crystal  space group  method  remark  net spin moment [μ_B/atom]
FeMn$_2$N$_2$  I4/mmm  DFT (r2SCAN)  -  0.0
WMnFe3Ge  Amm2  r2SCAN+rVV10  the magnetic order is undecided  0.0